- Sc₃AlN₄(0 1 0) surface (C2/m), 4.6 Å thick: DFT (PBEsol) surface energy 3.1 J/m2
- hexagonal Lu₂O₃(0001) surface, 11.4 Å thick: DFT (LDA) (remark: doubtful: it includes the strain energy of another functional's geometry) surface energy 1.1 J/m2
- Cr₂AsSb(112̄0) surface (P6̄m2), 5.7 Å thick: MACE-MPA-0 (machine-learned potential) surface energy 1.1 J/m2
- SrSnN₂(1 0 0) surface (P4/nmm), 6.0 Å thick: SevenNet-0+D3(BJ) (machine-learned potential) surface energy 1.1 J/m2
- CsKSnCl₆(1 1 0) surface (F4̄3m), 11.2 Å thick: PET-OMAD-S (machine-learned potential) surface energy 0.1 J/m2
- TiGeO₄(1 0 0) surface (Pmn2₁), 8.7 Å thick: DFT (r2SCAN) (remark: doubtful: it includes the strain energy of another functional's geometry) surface energy 1.8 J/m2
- L10 TiGa (P4/mmm), (110) surface, 21.6 Å film: PET-OMat-S (machine-learned potential) surface energy 1.4 J/m2
- In2Ga2AlAs5 (R3m), (11-20) surface, 8.4 Å film: PET-OMAD-S (machine-learned potential) surface energy 0.6 J/m2
- TiTaSi₂(0 1 0) surface (P6̄m2), 8.7 Å thick: vdW-DF-cx (remark: doubtful: it includes the strain energy of another functional's geometry) surface energy 2.4 J/m2
- Ga₃AlAs₃Sb(0 1 0) surface (Cm), 4.1 Å thick: vdW-DF (remark: doubtful: it includes the strain energy of another functional's geometry) surface energy 0.5 J/m2
- PdNiBiSb(112̄0) surface (P3m1), 8.3 Å thick: DFT (PBE) surface energy 0.7 J/m2
- Zn₅S₃Te₂(1 0 0) surface (C2), 13.4 Å thick: DFT (PBE) (remark: doubtful: it includes the strain energy of another functional's geometry) surface energy 0.7 J/m2